crystal & symmetry & theory & remark & energy of mixing from BaCu3O4 and BaCd3O4 in the Cmmm structure [meV/atom] \\
\hline
BaCdCu$_2$O$_4$ & Cmmm, #65 & PBEsol & doubtful: the cell and its end members may not have kept one structure & 57.75 \\